Computed values

crystal & theory & remark & result \\
\hline
ZnO/MgZnO (Mg content 31.25%) heterojunction, pseudomorphic on GaN(10$\bar{1}$0) & HSE06+SOC & this method failed a lab check: barrier for holes & valence band offset ΔE$_{v}$ (positive if lower in Mg$_{0.3125}$Zn$_{0.6875}$O) 0.265 eV \\
CdSTe (Te content 31.25%)/AlAsSb (Sb content 87.5%) heterojunction, pseudomorphic on InAs(110) & HSE06+SOC & - & valence band offset ΔE$_{v}$ (positive if lower in AlAs$_{0.125}$Sb$_{0.875}$) -0.910 eV; calculated band gap E$_{g}$ of CdS$_{0.6875}$Te$_{0.3125}$ 1.282 eV; calculated band gap E$_{g}$ of AlAs$_{0.125}$Sb$_{0.875}$ 1.487 eV \\
AlGaN (Al content 31.25%)/AlN heterojunction, pseudomorphic on Al$_{0.3125}$Ga$_{0.6875}$N(0001) & HSE06+SOC & this method failed a lab check: barrier for holes & valence band offset ΔE$_{v}$ (positive if lower in AlN) 0.352 eV \\
Hg$_{0.5}$Zn$_{0.5}$S$_{0.0625}$Se$_{0.9375}$/GaPSb (Sb content 62.5%) heterojunction, pseudomorphic on In$_{0.875}$Al$_{0.125}$P(110) & HSE06+SOC & - & valence band offset ΔE$_{v}$ (positive if lower in GaP$_{0.375}$Sb$_{0.625}$) -0.804 eV; calculated band gap E$_{g}$ of Hg$_{0.5}$Zn$_{0.5}$S$_{0.0625}$Se$_{0.9375}$ 0.873 eV; calculated band gap E$_{g}$ of GaP$_{0.375}$Sb$_{0.625}$ 1.049 eV \\
YInO3/Ba0.5Sr0.5Sn0.75Ge0.25O3 on Ba0.5Sr0.5Sn0.75Ge0.25O3(001) & a dielectric-dependent hybrid+SOC & - & valence band offset ΔE$_{v}$ (positive if lower in Ba$_{0.5}$Sr$_{0.5}$Sn$_{0.75}$Ge$_{0.25}$O$_{3}$) 0.553 eV; calculated band gap E$_{g}$ of YInO$_{3}$ 4.775 eV; calculated band gap E$_{g}$ of Ba$_{0.5}$Sr$_{0.5}$Sn$_{0.75}$Ge$_{0.25}$O$_{3}$ 3.193 eV \\
ZnO/CdZnO (Cd content 25%) heterojunction, pseudomorphic on In$_{0.3125}$Ga$_{0.6875}$N(0001) & HSE06+SOC & this method failed a lab check: barrier for holes & valence band offset ΔE$_{v}$ (positive if lower in Cd$_{0.25}$Zn$_{0.75}$O) -0.102 eV \\
InAsP (P content 56.25%)/InPSb (Sb content 31.25%) heterojunction, pseudomorphic on GaSb(001) & HSE06+SOC & - & valence band offset ΔE$_{v}$ (positive if lower in InP$_{0.6875}$Sb$_{0.3125}$) -0.244 eV; calculated band gap E$_{g}$ of InAs$_{0.4375}$P$_{0.5625}$ 0.645 eV \\
In$_{0.875}$Al$_{0.125}$P$_{0.3125}$Sb$_{0.6875}$/InAlSb (In content 37.5%) heterojunction, pseudomorphic on In$_{0.4375}$Al$_{0.5625}$Sb(001) & HSE06+SOC & - & valence band offset ΔE$_{v}$ (positive if lower in In$_{0.375}$Al$_{0.625}$Sb) 0.060 eV; calculated band gap E$_{g}$ of In$_{0.375}$Al$_{0.625}$Sb 1.186 eV \\
LaAl$_{0.75}$Sc$_{0.25}$O$_{3}$/LaGaO$_{3}$ heterojunction, pseudomorphic on LaGaO$_{3}$(001) & a dielectric-dependent hybrid+SOC & - & valence band offset ΔE$_{v}$ (positive if lower in LaGaO$_{3}$) 0.095 eV; calculated band gap E$_{g}$ of LaAl$_{0.75}$Sc$_{0.25}$O$_{3}$ 6.087 eV; calculated band gap E$_{g}$ of LaGaO$_{3}$ 5.822 eV \\
AlN/AlGaN (Al content 75%) heterojunction, pseudomorphic on Al$_{0.75}$Ga$_{0.25}$N(0001) & HSE06+SOC & this method failed a lab check: barrier for holes & valence band offset ΔE$_{v}$ (positive if lower in Al$_{0.75}$Ga$_{0.25}$N) -0.126 eV \\
CaSnO$_{3}$/K$_{0.5}$Ag$_{0.5}$SbO$_{3}$ heterojunction, pseudomorphic on SrTiO$_{3}$(001) & a dielectric-dependent hybrid+SOC & - & valence band offset ΔE$_{v}$ (positive if lower in K$_{0.5}$Ag$_{0.5}$SbO$_{3}$) -1.206 eV; calculated band gap E$_{g}$ of CaSnO$_{3}$ 5.189 eV; calculated band gap E$_{g}$ of K$_{0.5}$Ag$_{0.5}$SbO$_{3}$ 1.165 eV \\
LaScO$_{3}$/SrSnO$_{3}$ heterojunction, pseudomorphic on LaScO$_{3}$(001) & a dielectric-dependent hybrid+SOC & - & valence band offset ΔE$_{v}$ (positive if lower in SrSnO$_{3}$) 0.590 eV; calculated band gap E$_{g}$ of LaScO$_{3}$ 6.168 eV; calculated band gap E$_{g}$ of SrSnO$_{3}$ 4.255 eV \\